Computed values

Crystal	Symmetry	Method	Result
C₂₄H₂₈N₄O₁₄	P1, triclinic	r2SCAN+rVV10 shifted to the HSE06 gap	refractive index at long wavelengths 1.74; electronic permittivity 3.02; refractive index at 589 nm 1.79; birefringence at long wavelengths 0.360; birefringence at 589 nm 0.405; onset of direct absorption at 1 per μm 2.74 eV
TlTaSBr4	C2	r2SCAN+rVV10 shifted to the HSE06 gap	refractive index at long wavelengths 2.32; electronic permittivity 5.40; refractive index at 589 nm 2.49; birefringence at long wavelengths 0.192; birefringence at 589 nm 0.237; Abbe number 9.8
Sb(HF₂)F₄	C2/m, monoclinic	r2SCAN+rVV10 shifted to the HSE06 gap	refractive index at long wavelengths 1.44; electronic permittivity 2.06; refractive index at 589 nm 1.44; birefringence at long wavelengths 0.057; birefringence at 589 nm 0.059; Abbe number 83
Tl₅Nb₂S₄Cl₉	Immm, orthorhombic	r2SCAN+rVV10 shifted to the HSE06 gap	refractive index at long wavelengths 2.27; electronic permittivity 5.17; refractive index at 589 nm 2.39; birefringence at long wavelengths 0.130; birefringence at 589 nm 0.201; onset of direct absorption at 1 per μm 2.99 eV
GaTiV3Se8	R3m	r2SCAN shifted to the HSE06 gap	refractive index at long wavelengths 3.38; electronic permittivity 11.4; refractive index at 589 nm 3.54; birefringence at long wavelengths 0.144; birefringence at 589 nm 1.118; onset of direct absorption at 1 per μm 1.11 eV
NaGaUO₅	C2/c, monoclinic	r2SCAN shifted to the HSE06 gap	refractive index at long wavelengths 1.92; electronic permittivity 3.68; refractive index at 589 nm 1.97; birefringence at long wavelengths 0.034; birefringence at 589 nm 0.044; Abbe number 25
Cs₂(HTe)(SeH)	Pm, monoclinic	r2SCAN+rVV10 shifted to the HSE06 gap	refractive index at long wavelengths 1.82; electronic permittivity 3.30; refractive index at 589 nm 1.88; birefringence at long wavelengths 0.002; birefringence at 589 nm 0.017; Abbe number 17
CeCdI₆	P3̄1m, trigonal	r2SCAN+rVV10 shifted to the HSE06 gap	refractive index at long wavelengths 2.30; electronic permittivity 5.30; refractive index at 589 nm 2.83; birefringence at long wavelengths 0.072; birefringence at 589 nm 0.212; onset of direct absorption at 1 per μm 1.86 eV
K₂TlPuO₆	Fm3̄m, cubic	r2SCAN shifted to the HSE06 gap	refractive index at long wavelengths 2.36; electronic permittivity 5.57; refractive index at 589 nm 2.61; onset of direct absorption at 1 per μm 2.46 eV; calculated onset above band gap 0.36 eV; onset of direct absorption at 10 per μm 2.91 eV
C26H6F10N2	P-1	r2SCAN+rVV10 shifted to the HSE06 gap	refractive index at long wavelengths 1.91; electronic permittivity 3.63; refractive index at 589 nm 2.03; birefringence at long wavelengths 0.851; birefringence at 589 nm 1.065; onset of direct absorption at 1 per μm 3.53 eV
Zn(NH3)2Se4	P21	r2SCAN+rVV10 shifted to the HSE06 gap	refractive index at long wavelengths 2.36; electronic permittivity 5.55; refractive index at 589 nm 2.72; birefringence at long wavelengths 0.378; birefringence at 589 nm 0.647; onset of direct absorption at 1 per μm 1.97 eV
IrH₇F₁₂	C2/m, monoclinic	r2SCAN+rVV10 shifted to the HSE06 gap	refractive index at long wavelengths 1.53; electronic permittivity 2.35; refractive index at 589 nm 1.55; birefringence at long wavelengths 0.044; birefringence at 589 nm 0.053; onset of direct absorption at 1 per μm 3.10 eV
ordered Ge₀.₅Si₀.₅O₂	I4̄, tetragonal	r2SCAN shifted to the HSE06 gap	refractive index at long wavelengths 1.52; electronic permittivity 2.32; refractive index at 589 nm 1.53; birefringence at long wavelengths 0.012; birefringence at 589 nm 0.012; Abbe number 70
RbAgMoCl₆	P312, trigonal	r2SCAN+U+rVV10 shifted to the HSE06 gap	refractive index at long wavelengths 1.98; electronic permittivity 3.90; refractive index at 589 nm 1.88; birefringence at long wavelengths 0.273; birefringence at 589 nm 0.069; onset of direct absorption at 1 per μm 1.31 eV
Er₆CoBr₁₀	P1̄, triclinic	r2SCAN+rVV10 shifted to the HSE06 gap	refractive index at long wavelengths 2.52; electronic permittivity 6.35; refractive index at 589 nm 2.44; birefringence at long wavelengths 0.231; birefringence at 589 nm 0.358; onset of direct absorption at 1 per μm 0.71 eV
ordered Li₂Se₀.₅S₀.₅	P4/mmm, tetragonal	r2SCAN shifted to the HSE06 gap	refractive index at long wavelengths 1.98; electronic permittivity 3.93; refractive index at 589 nm 2.04; birefringence at long wavelengths 0.004; birefringence at 589 nm 0.004; Abbe number 24